Simulation summary

Compound; Space group; Method; Result
Mg₅Al; P-62m, #189; DFT (r2SCAN); "ε2 at 0.5 eV excluding the intraband (Drude) term 189; ε2 at 0.75 eV excluding the intraband (Drude) term 95; ε2 at 1 eV excluding the intraband (Drude) term 59; ε2 at 1.25 eV excluding the intraband (Drude) term 43; ε2 at 1.5 eV excluding the intraband (Drude) term 29; ε2 at 2 eV excluding the intraband (Drude) term 11"
Ca₂MgIr₂Sn₃; Cm, #8; DFT (r2SCAN); "ε2 at 0.5 eV excluding the intraband (Drude) term 61; ε2 at 0.75 eV excluding the intraband (Drude) term 43; ε2 at 1 eV excluding the intraband (Drude) term 25; ε2 at 1.25 eV excluding the intraband (Drude) term 18; ε2 at 1.5 eV excluding the intraband (Drude) term 18; ε2 at 2 eV excluding the intraband (Drude) term 11"
Ni7Ge; Fm-3m; DFT (r2SCAN); "ε2 at 0.5 eV excluding the intraband (Drude) term 143; ε2 at 0.75 eV excluding the intraband (Drude) term 81; ε2 at 1 eV excluding the intraband (Drude) term 55; ε2 at 1.25 eV excluding the intraband (Drude) term 40; ε2 at 1.5 eV excluding the intraband (Drude) term 34; ε2 at 2 eV excluding the intraband (Drude) term 19"
MgRh₄Ga₃; Pmmm, #47; DFT (r2SCAN); "ε2 at 0.5 eV excluding the intraband (Drude) term 22; ε2 at 0.75 eV excluding the intraband (Drude) term 21; ε2 at 1 eV excluding the intraband (Drude) term 22; ε2 at 1.25 eV excluding the intraband (Drude) term 22; ε2 at 1.5 eV excluding the intraband (Drude) term 20; ε2 at 2 eV excluding the intraband (Drude) term 18"
Ca₃PdIn₃Sn₂; P-62m, #189; DFT (r2SCAN); "ε2 at 0.5 eV excluding the intraband (Drude) term 24; ε2 at 0.75 eV excluding the intraband (Drude) term 19; ε2 at 1 eV excluding the intraband (Drude) term 29; ε2 at 1.25 eV excluding the intraband (Drude) term 36; ε2 at 1.5 eV excluding the intraband (Drude) term 27; ε2 at 2 eV excluding the intraband (Drude) term 25"
Zr₃Au₂Al; Fd-3m, #227; DFT (r2SCAN); "ε2 at 3 eV excluding the intraband (Drude) term 11; ε2 at 5 eV excluding the intraband (Drude) term 9.6"
SrRh₄Si₃; P4/mmm, #123; DFT (r2SCAN); "ε2 at 0.5 eV excluding the intraband (Drude) term 36; ε2 at 0.75 eV excluding the intraband (Drude) term 31; ε2 at 1 eV excluding the intraband (Drude) term 32; ε2 at 1.25 eV excluding the intraband (Drude) term 24; ε2 at 1.5 eV excluding the intraband (Drude) term 19; ε2 at 2 eV excluding the intraband (Drude) term 20"
Mg₂Pd₃Au₃; Pmmm, #47; DFT (r2SCAN); "ε2 at 0.5 eV excluding the intraband (Drude) term 22; ε2 at 0.75 eV excluding the intraband (Drude) term 20; ε2 at 1 eV excluding the intraband (Drude) term 33; ε2 at 1.25 eV excluding the intraband (Drude) term 37; ε2 at 1.5 eV excluding the intraband (Drude) term 31; ε2 at 2 eV excluding the intraband (Drude) term 19"
LaRuAl4; Pmma; DFT (r2SCAN); "ε2 at 3 eV excluding the intraband (Drude) term 14; ε2 at 5 eV excluding the intraband (Drude) term 9.9"
CaPt5Sb; R-3; DFT (r2SCAN); "ε2 at 0.5 eV excluding the intraband (Drude) term 73; ε2 at 0.75 eV excluding the intraband (Drude) term 54; ε2 at 1 eV excluding the intraband (Drude) term 46; ε2 at 1.25 eV excluding the intraband (Drude) term 36; ε2 at 1.5 eV excluding the intraband (Drude) term 33; ε2 at 2 eV excluding the intraband (Drude) term 25"
Zr₂Rh₂Cu₂InAl; P-4m2, #115; DFT (r2SCAN); "ε2 at 3 eV excluding the intraband (Drude) term 15; ε2 at 5 eV excluding the intraband (Drude) term 12"
Ca₂Al₃Sn; R-3m, #166; DFT (r2SCAN); "ε2 at 0.5 eV excluding the intraband (Drude) term 50; ε2 at 0.75 eV excluding the intraband (Drude) term 45; ε2 at 1 eV excluding the intraband (Drude) term 36; ε2 at 1.25 eV excluding the intraband (Drude) term 42; ε2 at 1.5 eV excluding the intraband (Drude) term 30; ε2 at 2 eV excluding the intraband (Drude) term 18"
Y₃Au₄In₂; Amm2, #38; DFT (r2SCAN); "ε2 at 3 eV excluding the intraband (Drude) term 14; ε2 at 5 eV excluding the intraband (Drude) term 6.8"
YbNi₂Ge; P6₃/mmc, #194; DFT (r2SCAN); "ε2 at 3 eV excluding the intraband (Drude) term 8.1; ε2 at 5 eV excluding the intraband (Drude) term 6.6"
LaIrSn₅; P4/mmm, #123; DFT (r2SCAN); "ε2 at 3 eV excluding the intraband (Drude) term 18; ε2 at 5 eV excluding the intraband (Drude) term 7.5"
Hf₅S₈; R-3m, #166; DFT (r2SCAN); "ε2 at 0.5 eV excluding the intraband (Drude) term 10; ε2 at 0.75 eV excluding the intraband (Drude) term 5.3; ε2 at 1 eV excluding the intraband (Drude) term 13; ε2 at 1.25 eV excluding the intraband (Drude) term 13; ε2 at 1.5 eV excluding the intraband (Drude) term 9.0; ε2 at 2 eV excluding the intraband (Drude) term 3.1"
LaPtIn₄; Cmcm, #63; DFT (r2SCAN); "ε2 at 0.5 eV excluding the intraband (Drude) term 69; ε2 at 0.75 eV excluding the intraband (Drude) term 51; ε2 at 1 eV excluding the intraband (Drude) term 39; ε2 at 1.25 eV excluding the intraband (Drude) term 37; ε2 at 1.5 eV excluding the intraband (Drude) term 30; ε2 at 2 eV excluding the intraband (Drude) term 22"
Li₄Sm₃Ge₄; Immm, #71; DFT (r2SCAN); "ε2 at 3 eV excluding the intraband (Drude) term 14; ε2 at 5 eV excluding the intraband (Drude) term 9.5"
Rh₂ZnB₂; I4/mmm, #139; DFT (r2SCAN); "ε2 at 3 eV excluding the intraband (Drude) term 18; ε2 at 5 eV excluding the intraband (Drude) term 10"
SrCa₂Cu₂; P4/mbm, #127; DFT (r2SCAN); "ε2 at 3 eV excluding the intraband (Drude) term 4.7; ε2 at 5 eV excluding the intraband (Drude) term 2.7"
Mg₅PdAu₄; P4/mmm, #123; DFT (r2SCAN); "ε2 at 3 eV excluding the intraband (Drude) term 3.8; ε2 at 5 eV excluding the intraband (Drude) term 2.6"
BaZnSb₂; Pnma, #62; r2SCAN+rVV10; "ε2 at 3 eV excluding the intraband (Drude) term 19; ε2 at 5 eV excluding the intraband (Drude) term 8.9"
YRhSb₂; P4/nmm, #129; DFT (r2SCAN); "ε2 at 3 eV excluding the intraband (Drude) term 11; ε2 at 5 eV excluding the intraband (Drude) term 7.4"
Ir₃PtGe₄; Pm, #6; DFT (r2SCAN); "ε2 at 3 eV excluding the intraband (Drude) term 15; ε2 at 5 eV excluding the intraband (Drude) term 12"
NiRhB; Fdd2, #43; DFT (r2SCAN); "ε2 at 3 eV excluding the intraband (Drude) term 13; ε2 at 5 eV excluding the intraband (Drude) term 9.0"
V₂MnAl; Immm, #71; DFT (r2SCAN); "ε2 at 0.5 eV excluding the intraband (Drude) term 39; ε2 at 0.75 eV excluding the intraband (Drude) term 24; ε2 at 1 eV excluding the intraband (Drude) term 19; ε2 at 1.25 eV excluding the intraband (Drude) term 18; ε2 at 1.5 eV excluding the intraband (Drude) term 24; ε2 at 2 eV excluding the intraband (Drude) term 28"
SrPd₂Cu₃; P6/mmm, #191; DFT (r2SCAN); "ε2 at 0.5 eV excluding the intraband (Drude) term 18; ε2 at 0.75 eV excluding the intraband (Drude) term 33; ε2 at 1 eV excluding the intraband (Drude) term 23; ε2 at 1.25 eV excluding the intraband (Drude) term 29; ε2 at 1.5 eV excluding the intraband (Drude) term 20; ε2 at 2 eV excluding the intraband (Drude) term 12"
MgMnB₄; Cmmm, #65; DFT (r2SCAN); "ε2 at 3 eV excluding the intraband (Drude) term 12; ε2 at 5 eV excluding the intraband (Drude) term 9.3"
Y₄ScZn₅; P4/mmm, #123; DFT (r2SCAN); "ε2 at 3 eV excluding the intraband (Drude) term 13; ε2 at 5 eV excluding the intraband (Drude) term 4.7"
Ba3Pd2As2; Immm; r2SCAN+rVV10; "ε2 at 0.5 eV excluding the intraband (Drude) term 2.3; ε2 at 0.75 eV excluding the intraband (Drude) term 4.4; ε2 at 1 eV excluding the intraband (Drude) term 8.9; ε2 at 1.25 eV excluding the intraband (Drude) term 10; ε2 at 1.5 eV excluding the intraband (Drude) term 10; ε2 at 2 eV excluding the intraband (Drude) term 12"
Ni₅GaAl₂; Cmmm, #65; DFT (r2SCAN); "ε2 at 0.5 eV excluding the intraband (Drude) term 29; ε2 at 0.75 eV excluding the intraband (Drude) term 57; ε2 at 1 eV excluding the intraband (Drude) term 46; ε2 at 1.25 eV excluding the intraband (Drude) term 44; ε2 at 1.5 eV excluding the intraband (Drude) term 34; ε2 at 2 eV excluding the intraband (Drude) term 17"
Li2YTl; Fm-3m; DFT (r2SCAN); "ε2 at 0.5 eV excluding the intraband (Drude) term 21; ε2 at 0.75 eV excluding the intraband (Drude) term 18; ε2 at 1 eV excluding the intraband (Drude) term 21; ε2 at 1.25 eV excluding the intraband (Drude) term 19; ε2 at 1.5 eV excluding the intraband (Drude) term 17; ε2 at 2 eV excluding the intraband (Drude) term 16"